We ran one-shot HSE06 on r²SCAN+rVV10 orbitals and geometries on an unsupported (100) nanosheet of 8 cation layers taken from cubic rock-salt MgO (Fm-3m) (2×2 cell, with 1 H2O taken up on each face per 35 Å² cell) (remark: not checked against measurements) and found that its energy relative to the bulk rock salt (Fm-3m) phase and free H2O at 0 K is 106.6 meV per cation.